DFT results

cubic Ir (iridium) (Fm-3m, No. 225), self-supporting film (orientation (100), thickness 1.16 nm), 6 atomic planes, ordered array of 6.7 O adatoms per nm² on the upper surface
functional: DFT (r2SCAN)
remark: not checked against measurements
oxygen adsorption energy ΔE_ads per adatom (referenced to ½ O2, negative if favorable, without zero-point correction): -1.95 eV